[MoCl4(H2O)2]- in aqueous media, octahedral, quartet
functional: ωB97M-V/SMD//B3LYP-D4 with no outer waters
minimum Mo–Cl Wiberg bond order: 0.53
max Wiberg BO for Mo–Cl bonds: 0.61
WBI(Mo–OH₂): 0.27